The (111) surface of cubic Laves phase Ir2Sc (terminated by a half layer of Sc, with Ir beneath and, on the other side, terminated by a half layer of Sc, with 3 Ir beneath) was studied in r²SCAN, where its surface energy γ̄ (mean of top and bottom surfaces) equals 2.27 J/m² and its average isotropic surface stress (positive = tensile) equals 2.1 N/m.
The (100) surface of beta1-ZnNi (Ni-terminated, with Zn beneath and, on the other side, Zn-terminated, with Ni beneath) was studied in r²SCAN, where its surface energy γ̄ (mean of top and bottom surfaces) equals 2.12 J/m² and its average isotropic surface stress (positive = tensile) equals 1.0 N/m.
Within r2SCAN+rVV10, the (001) surface of tetragonal ordered Mg0.2Cd0.8Te (I-4m2) (terminated by a half layer of Cd, with Te, Cd, Te, Cd, Te and Mg beneath and, on the other side, terminated by a half layer of Cd, with Te, Cd, Te and Mg beneath) is found to have a surface energy γ̄ (mean of top and bottom surfaces) of 0.45 J/m² and an average isotropic surface stress (positive = tensile) of 0.1 N/m.
The (311) surface of cubic pyrochlore Ta2Ca2O7 (terminated by 3 O, with O beneath and, on the other side, terminated by 2 O, with Ca3Ta beneath) was studied in r²SCAN, where its surface energy γ̄ (mean of top and bottom surfaces) equals 1.99 J/m² and its average isotropic surface stress (positive = tensile) equals -0.2 N/m.
The (100) surface of tetragonal Sc5SiS4 (I4/m) (terminated by a half layer of ScS, with ScS, ScS and ScSi beneath and, on the other side, terminated by a half layer of ScS, with ScS and ScSi beneath) was studied in r²SCAN, where its surface energy γ̄ (mean of top and bottom surfaces) equals 0.99 J/m² and its average isotropic surface stress (positive = tensile) equals 1.2 N/m.
Within r²SCAN, the (001) surface of orthorhombic MgSrSi2 (Pnma) (Mg-terminated, with Si beneath) is found to have a surface energy γ̄ (mean of top and bottom surfaces) of 0.78 J/m² and an average isotropic surface stress (positive = tensile) of 1.0 N/m.
Within r2SCAN+rVV10, the (001) surface of Td-WTe2 (Te-terminated, with Te and W beneath) is found to have a surface energy γ̄ (mean of top and bottom surfaces) of 0.17 J/m², a cleavage energy per unit area of 21.7 meV/Å^2 and an average isotropic surface stress (positive = tensile) of 0.2 N/m.
Within r²SCAN, the (001) surface of weberite-type AlZnAg2F7 (F-terminated, with 2 F beneath and, on the other side, terminated by 4 F, with Ag2Al2 beneath) is found to have a surface energy γ̄ (mean of top and bottom surfaces) of 0.67 J/m², an occupied surface-state level above the bulk VBM of 1.34 eV and an average isotropic surface stress (positive = tensile) of 0.6 N/m.
The (111) surface of κ-carbide AlCo3C (C-terminated, with Co3Al beneath and, on the other side, Co3Al-terminated, with C beneath) was studied in r²SCAN, where its surface energy γ̄ (mean of top and bottom surfaces) equals 2.42 J/m² and its average isotropic surface stress (positive = tensile) equals 1.9 N/m.
The (001) surface of tetragonal ordered Ta0.375Nb0.625 (P4/mmm) (Nb-terminated, with Ta, Nb, Nb, Ta, Nb and Ta beneath and, on the other side, Nb-terminated, with Ta, Nb and Ta beneath) was studied in r²SCAN, where its surface energy γ̄ (mean of top and bottom surfaces) equals 2.43 J/m² and its average isotropic surface stress (positive = tensile) equals 1.2 N/m.
Within r²SCAN, the (010) surface of orthorhombic Pd2Sr2Ge (Fdd2) (Ge-terminated, with Sr beneath and, on the other side, Sr-terminated, with 2 Pd beneath) is found to have a surface energy γ̄ (mean of top and bottom surfaces) of 0.93 J/m² and an average isotropic surface stress (positive = tensile) of 1.2 N/m.
Within r²SCAN, the (001) surface of monoclinic LaAsO (P2_1/m) (La-terminated, with O beneath and, on the other side, As-terminated, with As beneath) is found to have a surface energy γ̄ (mean of top and bottom surfaces) of 0.93 J/m² and an average isotropic surface stress (positive = tensile) of 0.2 N/m.
Within r2SCAN+U, the (10-11) surface of Sr6Ni5O15 (R32) (ending in SrO over Ni and, on the other side, ending in O over O and SrNi) is found to have a surface energy γ̄ (mean of top and bottom surfaces) of 1.08 J/m², an E_CBM − E_SS (lowest unoccupied surface state) of 0.28 eV and an average isotropic surface stress (positive = tensile) of 0.7 N/m.
The (10-10) surface of hexagonal AgGdGe (P-62m) (Ag-terminated, with Ge beneath and, on the other side, AgGdGe-terminated, with Ag beneath) was studied in r²SCAN, where its surface energy γ̄ (mean of top and bottom surfaces) equals 1.37 J/m² and its average isotropic surface stress (positive = tensile) equals 0.8 N/m.
The (001) surface of monoclinic In2Te2Se (Cc) (terminated by a half layer of In, with Se, 2 Te and 2 In beneath and, on the other side, terminated by a half layer of In, with 2 Te, Se and 2 In beneath) was studied in r2SCAN+rVV10, where its surface energy γ̄ (mean of top and bottom surfaces) equals 0.67 J/m² and its average isotropic surface stress (positive = tensile) equals 0.4 N/m.
The (001) surface of Sr3Zn3In (Cmcm) (ending in Sr over Zn and, on the other side, ending in SrZn over Sr) was studied in r²SCAN, where its surface energy γ̄ (mean of top and bottom surfaces) equals 0.60 J/m² and its average isotropic surface stress (positive = tensile) equals 0.4 N/m.
The (101) surface of tetragonal AlZn2Ni5 (I4/mmm) (terminated by a half layer of Zn, with Ni and Ni beneath and, on the other side, terminated by a half layer of Zn, with Ni and Al beneath) was studied in r²SCAN, where its surface energy γ̄ (mean of top and bottom surfaces) equals 2.27 J/m² and its average isotropic surface stress (positive = tensile) equals 1.4 N/m.
The (001) surface of tetragonal Hf2Sc3Si4 (P4_12_12) (Sc-terminated, with Sc and Si beneath and, on the other side, Sc-terminated, with Si beneath) was studied in r²SCAN, where its surface energy γ̄ (mean of top and bottom surfaces) equals 1.67 J/m² and its average isotropic surface stress (positive = tensile) equals 1.6 N/m.
The (010) surface of orthorhombic Ru3W (Pmm2) (WRu-terminated, with 2 Ru beneath and, on the other side, terminated by 2 Ru, with WRu beneath) was studied in r²SCAN, where its surface energy γ̄ (mean of top and bottom surfaces) equals 2.65 J/m² and its average isotropic surface stress (positive = tensile) equals 3.0 N/m.
Within r²SCAN, the (0001) surface of rhombohedral Al3PtHf2 (R-3m) (terminated by 3 Al, with Hf beneath and, on the other side, Hf-terminated, with Pt beneath) is found to have a surface energy γ̄ (mean of top and bottom surfaces) of 2.06 J/m² and an average isotropic surface stress (positive = tensile) of 2.2 N/m.
Within r²SCAN, the (001) surface of LaAu3Ge (Cm) (ending in Au over La and, on the other side, ending in 2 Au over Ge) is found to have a surface energy γ̄ (mean of top and bottom surfaces) of 1.01 J/m² and an average isotropic surface stress (positive = tensile) of 0.0 N/m.
The (100) surface of cubic Zn3Sc3O (Fd-3m) (terminated by 4 Sc, with Sc beneath and, on the other side, Sc-terminated, with 2 Zn beneath) was studied in r²SCAN, where its surface energy γ̄ (mean of top and bottom surfaces) equals 1.65 J/m² and its average isotropic surface stress (positive = tensile) equals 1.3 N/m.
Within r2SCAN+rVV10, the (001) surface of monoclinic InZnGeAs3 (Cm) (As-terminated, with In beneath and, on the other side, Zn-terminated, with As beneath) is found to have a surface energy γ̄ (mean of top and bottom surfaces) of 0.99 J/m² and an average isotropic surface stress (positive = tensile) of -0.5 N/m.
Within r²SCAN, the (110) surface of tetragonal Ga3NbZr4 (I4/mcm) (Nb2Ga2-terminated, with 2 Zr beneath and, on the other side, terminated by 2 Zr, with Ga beneath) is found to have a surface energy γ̄ (mean of top and bottom surfaces) of 1.89 J/m² and an average isotropic surface stress (positive = tensile) of 1.8 N/m.
Within r²SCAN, the (152) surface of orthorhombic ordered Cd0.2Zn0.8Se0.8S0.2 (Imm2) (CdZn4Se4S-terminated, with CdZn4Se4S beneath) is found to have a surface energy γ̄ (mean of top and bottom surfaces) of 0.43 J/m² and an average isotropic surface stress (positive = tensile) of 0.3 N/m.
Within r2SCAN+rVV10, the (10-11) surface of rhombohedral Zr4SrSe8 (R-3m) (terminated by 2 Se, with 2 Zr beneath and, on the other side, terminated by 2 Se, with SrZr2 beneath) is found to have a surface energy γ̄ (mean of top and bottom surfaces) of 0.70 J/m² and an average isotropic surface stress (positive = tensile) of 1.0 N/m.
The (111) surface of cubic ZnRh2Ge (Fm-3m) (terminated by a half layer of Rh, with Ge beneath and, on the other side, terminated by a half layer of Rh, with Zn beneath) was studied in r²SCAN, where its surface energy γ̄ (mean of top and bottom surfaces) equals 1.52 J/m² and its average isotropic surface stress (positive = tensile) equals 2.5 N/m.
Within r²SCAN, the (101) surface of tetragonal Al8Cr4Tm (I4/mmm) (TmCr2Al2-terminated, with Al beneath and, on the other side, Al-terminated, with Al and Cr2Al2 beneath) is found to have a surface energy γ̄ (mean of top and bottom surfaces) of 1.66 J/m² and an average isotropic surface stress (positive = tensile) of 0.2 N/m.
The (010) surface of orthorhombic RhNdSi2 (Cmcm) (terminated by a half layer of Nd, with Rh beneath and, on the other side, terminated by a half layer of Nd, with Si beneath) was studied in r²SCAN, where its surface energy γ̄ (mean of top and bottom surfaces) equals 1.81 J/m² and its average isotropic surface stress (positive = tensile) equals 2.4 N/m.
The (0001) surface of rhombohedral ordered Ga0.5Al0.5Sb0.5As0.5 (R3m) (Ga-terminated, with As beneath and, on the other side, Sb-terminated, with Al beneath) was studied in r2SCAN+rVV10, where its surface energy γ̄ (mean of top and bottom surfaces) equals 1.19 J/m² and its average isotropic surface stress (positive = tensile) equals 1.4 N/m.
Within r²SCAN, the (0001) surface of europium-intercalated graphite (EuC6) (terminated by 6 C, with Eu beneath and, on the other side, Eu-terminated, with 6 C beneath) is found to have a surface energy γ̄ (mean of top and bottom surfaces) of 0.45 J/m² and an average isotropic surface stress (positive = tensile) of 1.8 N/m.
Within r²SCAN, the (101) surface of chalcopyrite-type ZnGeP2 (P-terminated, with Zn, P and Ge beneath and, on the other side, Zn-terminated, with P and Ge beneath) is found to have a surface energy γ̄ (mean of top and bottom surfaces) of 1.15 J/m² and an average isotropic surface stress (positive = tensile) of 1.7 N/m.